Formula	Space group	Method	G-modulus [GPa]	Young modulus [GPa]	Poisson's ratio ν	ρ_calc [g/cm³]	Modulus of hydrostatic compression [GPa]	Universal anisotropy index (5G_V/G_R + K_V/K_R − 6)	experimental value
triclinic Mg3Cr4(PO4)6	P-1	r2SCAN+U	75.7	192	0.27	3.54	135	0.51	-
BaAuAl2	Cmcm	r2SCAN	30.5	77.1	0.26	6.35	52.1	0.81	-
orthorhombic Sn3SbAs2	Fmm2	r2SCAN+rVV10	29.4	75.0	0.28	6.62	51.0	2.0	-
Ca2ZrTiN4	P2/m	r2SCAN	137	329	0.20	4.60	182	0.04	-
CH8N4O4S	P-1	r2SCAN+rVV10	10.3	26.7	0.30	1.88	16.4	4.8	-
Y3RhPd	P-1	r2SCAN	23.2	63.5	0.37	6.57	79.8	0.91	-
B2 HoMg	-	r2SCAN	23.6	60.3	0.28	5.84	45.1	3.7	-
In2Se2S	I41md	r2SCAN+rVV10	7.5	20.1	0.33	4.23	19.6	15	-
tetragonal Y4RhIn3	P4/mmm	r2SCAN	29.2	76.9	0.32	6.71	69.9	1.1	-
SrRuZn2Ga	P4/mmm	r2SCAN	27.0	72.7	0.34	5.88	77.2	14	-
orthorhombic Ba2TiSe3S	Immm	r2SCAN+rVV10	28.2	72.7	0.29	5.09	56.9	0.47	-
Sc3HfZn8	P3m1	r2SCAN	63.5	157	0.23	7.05	97.7	0.00	-
tetragonal NaNbO3	P4/mbm	r2SCAN	112	269	0.20	4.58	142	0.71	NaNbO3 (Pbcm): bulk modulus = 157.5 GPa (298 K); NaNbO3 (orthorhombic, Pbcm): density = 4.55 g/cm³
tetragonal Ta5RuRh4	P4/mmm	r2SCAN	77.0	210	0.36	15	257	0.84	-
monoclinic Y2Sc	C2/m	r2SCAN	29.4	72.5	0.23	4.04	45.1	0.12	-
InAl2SnS6	C2/c	r2SCAN	25.6	67.9	0.32	3.60	64.4	1.0	-
KTP-type KCr(PO4)F	-	r2SCAN+U	57.4	141	0.23	3.20	86.8	0.12	-
rhombohedral Y4Ag3In	R-3m	r2SCAN	25.8	68.9	0.33	6.70	69.2	0.82	-
tetragonal Sr3AlSbO7	I4mm	r2SCAN	77.3	191	0.24	5.52	114	0.71	-
Y3Rh2AuZn3	P-62m	r2SCAN	35.8	96.2	0.34	8.25	101	0.16	-
HfSnBi	P4/nmm	r2SCAN+rVV10	55.5	139	0.25	11.5	92.3	0.44	-
cubic Y4CoAl	F-43m	r2SCAN	27.3	70.8	0.30	4.91	57.9	0.01	-
monoclinic KAu(NO3)4	P21/c	r2SCAN	4.7	12.4	0.32	3.08	11.0	1.9	density = 3.11 g/cm³ (X-ray density, X-ray diffraction)
hexagonal Y3PtAu2In3	P-62m	r2SCAN	47.5	123	0.29	9.88	99.2	0.64	-
tetragonal Zr4TaFe5	P4/mmm	r2SCAN	60.5	160	0.32	8.70	148	0.84	-
triclinic Dy2Te5O13	P-1	r2SCAN+rVV10	33.5	81.5	0.22	6.47	46.3	0.90	-
CaIn6Sn2	P-3m1	r2SCAN	8.1	22.8	0.41	6.67	42.8	3.3	-
SrPdCuZn	R3m	r2SCAN	25.2	66.0	0.31	6.26	55.4	1.2	-
CdTl2GePo4	I-42m	r2SCAN+rVV10	12.1	31.6	0.30	8.92	26.3	0.54	-
orthorhombic Cu5Ag	Pmmm	r2SCAN	46.4	126	0.36	9.44	146	2.9	-
rhombohedral GaAlO3	R32	r2SCAN	129	330	0.28	5.30	246	0.23	-
monoclinic Zn2CoTa2O8	C2/c	r2SCAN+U	54.9	147	0.34	7.73	150	0.65	-